Computed values

r²SCAN gives margarosanite (Ca₂PbSi₃O₉) an electron occupation of the 6s subshell per lead atom of 1.9, an occupied Pb 6s band centre relative to the VBM of -4.64 eV, an electron occupation of the 6p subshell per lead atom of 0.9, an occupied Pb 6p band centre relative to the VBM of -2.44 eV, an electron occupation of the 3p subshell per silicon atom of 0.9 and an occupied Si 3p band centre relative to the VBM of -4.18 eV.
r²SCAN predicts that hexagonal BaPt₄Zn₆ [P6̄m2, hexagonal] has an electron occupation of the 5p subshell per barium atom of 6.0, a barium 5p band centre (filled states only, Fermi level at zero) of -12.94 eV, an electron occupation of the 5d subshell per platinum atom of 9.4, a platinum 5d band centre (filled states only, Fermi level at zero) of -3.07 eV, an electron occupation of the 3d subshell per zinc atom of 10 and a zinc 3d band centre (filled states only, Fermi level at zero) of -7.19 eV.
r²SCAN predicts that monoclinic Zr₃Pt₂Ga₄ [C2/m, monoclinic] has an electron occupation of the 4d subshell per zirconium atom of 3.1, a zirconium 4d band centre (filled states only, Fermi level at zero) of -2.55 eV, an electron occupation of the 5d subshell per platinum atom of 8.8, a platinum 5d band centre (filled states only, Fermi level at zero) of -4.21 eV, an electron occupation of the 4s subshell per gallium atom of 1.1 and a gallium 4s band centre (filled states only, Fermi level at zero) of -7.38 eV.
r²SCAN predicts that cubic YP₂O₇ [Pa3̄, cubic] has an electron occupation of the 4d subshell per yttrium atom of 1.1, an yttrium 4d band centre (filled states only, Fermi level at zero) of -3.60 eV, an electron occupation of the 3p subshell per phosphorus atom of 1.0, a phosphorus 3p band centre (filled states only, Fermi level at zero) of -5.13 eV, an electron occupation of the 2p subshell per oxygen atom of 4.9 and an oxygen 2p band centre (filled states only, Fermi level at zero) of -2.71 eV.
r2SCAN+U predicts that orthorhombic CdV₃O₇ [Pnma, orthorhombic] has an electron occupation of the 4d subshell per cadmium atom of 9.9, an occupied Cd 4d band centre relative to the VBM of -7.75 eV, an electron occupation of the 3d subshell per vanadium atom of 3.0, an occupied V 3d band centre relative to the VBM of -3.40 eV, an electron occupation of the 2p subshell per oxygen atom of 4.9 and an occupied O 2p band centre relative to the VBM of -3.95 eV.
r²SCAN gives EuO(OH) [P21/m] an electron occupation of the 5d subshell per europium atom of 1.2, an occupied Eu 5d band centre relative to the VBM of -2.90 eV, an electron occupation of the 4f subshell per europium atom of 6.2, an occupied Eu 4f band centre relative to the VBM of -1.11 eV, an electron occupation of the 2p subshell per oxygen atom of 4.9 and an occupied O 2p band centre relative to the VBM of -2.70 eV.
r²SCAN gives triclinic Zr₂ON₂ [P1, triclinic] an electron occupation of the 4d subshell per zirconium atom of 1.9, an occupied Zr 4d band centre relative to the VBM of -3.13 eV, an electron occupation of the 2p subshell per oxygen atom of 4.9, an occupied O 2p band centre relative to the VBM of -3.88 eV, an electron occupation of the 2p subshell per nitrogen atom of 4.2 and an occupied N 2p band centre relative to the VBM of -2.03 eV.
r²SCAN gives triclinic Zr₆RhN [P1̄, triclinic] an electron occupation of the 4d subshell per zirconium atom of 2.9, a zirconium 4d band centre (filled states only, Fermi level at zero) of -1.83 eV, an electron occupation of the 4d subshell per rhodium atom of 8.3, a rhodium 4d band centre (filled states only, Fermi level at zero) of -3.17 eV, an electron occupation of the 2p subshell per nitrogen atom of 4.1 and a nitrogen 2p band centre (filled states only, Fermi level at zero) of -4.99 eV.
r2SCAN+rVV10 predicts that monoclinic Rb₃La₂BiTe₆ [C2/m, monoclinic] has an electron occupation of the 4p subshell per rubidium atom of 6.0, an occupied Rb 4p band centre relative to the VBM of -10.66 eV, an electron occupation of the 5d subshell per lanthanum atom of 1.8, an electron occupation of the 4f subshell per lanthanum atom of 0.2, an occupied La 4f band centre relative to the VBM of -0.50 eV and an electron occupation of the 6s subshell per bismuth atom of 2.0.
r²SCAN gives triclinic Ag₉Ge₂O₈(NO₃) [P1, triclinic] an electron occupation of the 4d subshell per silver atom of 9.8, an occupied Ag 4d band centre relative to the VBM of -2.52 eV, an electron occupation of the 4s subshell per germanium atom of 0.5, an occupied Ge 4s band centre relative to the VBM of -7.99 eV, an electron occupation of the 4p subshell per germanium atom of 1.0 and an occupied Ge 4p band centre relative to the VBM of -5.10 eV.
r²SCAN gives tetragonal Sc₄PtIn₃ [P4/mmm, tetragonal] an electron occupation of the 3d subshell per scandium atom of 1.8, a scandium 3d band centre (filled states only, Fermi level at zero) of -1.97 eV, an electron occupation of the 5d subshell per platinum atom of 9.0, a platinum 5d band centre (filled states only, Fermi level at zero) of -4.04 eV, an electron occupation of the 5s subshell per indium atom of 1.2 and an indium 5s band centre (filled states only, Fermi level at zero) of -5.92 eV.
r2SCAN+rVV10 gives rhombohedral Li₃CmTe₃ [R3̄, rhombohedral] a Cm 6d orbital occupancy per atom of 2.0, a Cm 5f orbital occupancy per atom of 7.2, an ε_5f − E_VBM (Cm, occupied states) of -3.10 eV, an electron occupation of the 5s subshell per tellurium atom of 1.7, an occupied Te 5s band centre relative to the VBM of -10.07 eV and an electron occupation of the 5p subshell per tellurium atom of 4.9.
r²SCAN predicts that monoclinic Fe₂AsSe₃ [Pm, monoclinic] has an electron occupation of the 4p subshell per selenium atom of 4.3 and a selenium 4p band centre (filled states only, Fermi level at zero) of -4.29 eV.
r²SCAN predicts that orthorhombic Sc₅RuAl₂ [Pbam, orthorhombic] has an electron occupation of the 3d subshell per scandium atom of 1.8, a scandium 3d band centre (filled states only, Fermi level at zero) of -1.54 eV, an electron occupation of the 4d subshell per ruthenium atom of 7.5, a ruthenium 4d band centre (filled states only, Fermi level at zero) of -2.20 eV, an electron occupation of the 3p subshell per aluminum atom of 2.6 and an aluminum 3p band centre (filled states only, Fermi level at zero) of -2.04 eV.
r²SCAN predicts that SrPt3Au9 [C2/m] has an electron occupation of the 5d subshell per platinum atom of 9.2, a platinum 5d band centre (filled states only, Fermi level at zero) of -2.70 eV, an electron occupation of the 5d subshell per gold atom of 9.8 and a gold 5d band centre (filled states only, Fermi level at zero) of -4.06 eV.
r2SCAN+rVV10 gives Fr3TlCl4 [P2/c] an electron occupation of the 6s subshell per thallium atom of 2.0, an occupied Tl 6s band centre relative to the VBM of -3.01 eV, an electron occupation of the 6p subshell per thallium atom of 0.7, an electron occupation of the 3p subshell per chlorine atom of 5.7 and an occupied Cl 3p band centre relative to the VBM of -1.09 eV.
r²SCAN gives hexagonal Ni₂Si₃ [P6₃/mmc, hexagonal] an electron occupation of the 3d subshell per nickel atom of 8.9, a nickel 3d band centre (filled states only, Fermi level at zero) of -3.08 eV, an electron occupation of the 3p subshell per silicon atom of 2.8 and a silicon 3p band centre (filled states only, Fermi level at zero) of -4.62 eV.
r²SCAN gives tetragonal CaIn₁₅Sn₄ [P4/mmm, tetragonal] an electron occupation of the 5s subshell per indium atom of 1.4, an indium 5s band centre (filled states only, Fermi level at zero) of -4.54 eV, an electron occupation of the 5p subshell per indium atom of 1.8, an indium 5p band centre (filled states only, Fermi level at zero) of -3.56 eV, an electron occupation of the 5s subshell per tin atom of 1.6 and a tin 5s band centre (filled states only, Fermi level at zero) of -6.44 eV.
r²SCAN gives tetragonal LaRuIrB₂ [I4̄m2, tetragonal] an electron occupation of the 5d subshell per lanthanum atom of 1.9, a lanthanum 5d band centre (filled states only, Fermi level at zero) of -2.74 eV, an electron occupation of the 4f subshell per lanthanum atom of 0.2, a lanthanum 4f band centre (filled states only, Fermi level at zero) of -2.25 eV, an electron occupation of the 4d subshell per ruthenium atom of 7.2 and a ruthenium 4d band centre (filled states only, Fermi level at zero) of -2.91 eV.
r²SCAN predicts that Sc8Ni3 [C2/m] has an electron occupation of the 3d subshell per scandium atom of 1.9, a scandium 3d band centre (filled states only, Fermi level at zero) of -1.35 eV, an electron occupation of the 3d subshell per nickel atom of 8.8 and a nickel 3d band centre (filled states only, Fermi level at zero) of -2.15 eV.
r²SCAN gives orthorhombic Y₃PdSn₂ [Pnma, orthorhombic] an electron occupation of the 5p subshell per tin atom of 3.3 and a tin 5p band centre (filled states only, Fermi level at zero) of -2.20 eV.
r2SCAN+rVV10 predicts that orthorhombic CsZnAmTe₃ [Cmcm, orthorhombic] has an electron occupation of the 5p subshell per cesium atom of 6.0, a cesium 5p band centre (filled states only, Fermi level at zero) of -8.69 eV, an electron occupation of the 3d subshell per zinc atom of 10, a zinc 3d band centre (filled states only, Fermi level at zero) of -7.08 eV, an electron occupation of the 6d subshell per americium atom of 2.1 and an electron occupation of the 5f subshell per americium atom of 6.6.
r2SCAN+rVV10 predicts that trigonal BaTlBi [P3m1, trigonal] has an electron occupation of the 5p subshell per barium atom of 5.9, an occupied Ba 5p band centre relative to the VBM of -13.96 eV, an electron occupation of the 6s subshell per thallium atom of 1.7, an occupied Tl 6s band centre relative to the VBM of -6.05 eV, an electron occupation of the 6p subshell per thallium atom of 2.0 and an electron occupation of the 6s subshell per bismuth atom of 1.7.
r²SCAN predicts that tetragonal Sc₂ZrZnN [P4/mmm, tetragonal] has an electron occupation of the 3d subshell per scandium atom of 1.8, a scandium 3d band centre (filled states only, Fermi level at zero) of -1.95 eV, an electron occupation of the 4d subshell per zirconium atom of 3.1, a zirconium 4d band centre (filled states only, Fermi level at zero) of -1.95 eV, an electron occupation of the 3d subshell per zinc atom of 9.9 and a zinc 3d band centre (filled states only, Fermi level at zero) of -6.77 eV.
r²SCAN predicts that L21 CeCu₂In has an electron occupation of the 5s subshell per indium atom of 1.2, an indium 5s band centre (filled states only, Fermi level at zero) of -5.69 eV, an electron occupation of the 5p subshell per indium atom of 2.4 and an indium 5p band centre (filled states only, Fermi level at zero) of -2.16 eV.
r²SCAN predicts that triclinic K₃Tl(IO₃)₆ [P1̄, triclinic] has an electron occupation of the 5p subshell per iodine atom of 2.2, an occupied I 5p band centre relative to the VBM of -4.87 eV, an electron occupation of the 2p subshell per oxygen atom of 5.0 and an occupied O 2p band centre relative to the VBM of -2.15 eV.
r2SCAN+rVV10 gives orthorhombic Ba₂TaAs₃ [Cmce, orthorhombic] an electron occupation of the 5p subshell per barium atom of 6.0, an occupied Ba 5p band centre relative to the VBM of -13.44 eV, an electron occupation of the 5d subshell per tantalum atom of 3.9, an electron occupation of the 4s subshell per arsenic atom of 1.7, an occupied As 4s band centre relative to the VBM of -10.08 eV and an electron occupation of the 4p subshell per arsenic atom of 4.3.
r2SCAN+rVV10 predicts that rhombohedral CaCeAs₂ [R3̄m, rhombohedral] has an electron occupation of the 5d subshell per cerium atom of 2.3, an electron occupation of the 4f subshell per cerium atom of 1.0, an occupied Ce 4f band centre relative to the VBM of -0.50 eV, an electron occupation of the 4s subshell per arsenic atom of 1.6, an occupied As 4s band centre relative to the VBM of -9.33 eV and an electron occupation of the 4p subshell per arsenic atom of 4.1.
r²SCAN predicts that tetragonal La₂Ir₄AgGe₃ [P4̄m2, tetragonal] has an electron occupation of the 4d subshell per silver atom of 9.7, a silver 4d band centre (filled states only, Fermi level at zero) of -5.29 eV, an electron occupation of the 4s subshell per germanium atom of 1.4, a germanium 4s band centre (filled states only, Fermi level at zero) of -9.46 eV, an electron occupation of the 4p subshell per germanium atom of 2.8 and a germanium 4p band centre (filled states only, Fermi level at zero) of -4.03 eV.
r2SCAN+rVV10 predicts that orthorhombic Na₄Ba₃P₄ [Immm, orthorhombic] has an electron occupation of the 5p subshell per barium atom of 6.0, an occupied Ba 5p band centre relative to the VBM of -13.51 eV, an electron occupation of the 3p subshell per phosphorus atom of 4.7 and an occupied P 3p band centre relative to the VBM of -1.47 eV.
r²SCAN predicts that Li4NCl [R-3m] has an electron occupation of the 2p subshell per nitrogen atom of 5.0, an occupied N 2p band centre relative to the VBM of -1.06 eV, an electron occupation of the 3p subshell per chlorine atom of 5.7 and an occupied Cl 3p band centre relative to the VBM of -5.54 eV.
r2SCAN+rVV10 predicts that telluronevskite (Bi₃TeSe₂) has an electron occupation of the 6s subshell per bismuth atom of 1.9, a bismuth 6s band centre (filled states only, Fermi level at zero) of -10.97 eV, an electron occupation of the 6p subshell per bismuth atom of 2.6, an electron occupation of the 5s subshell per tellurium atom of 1.9, a tellurium 5s band centre (filled states only, Fermi level at zero) of -11.39 eV and an electron occupation of the 5p subshell per tellurium atom of 4.3.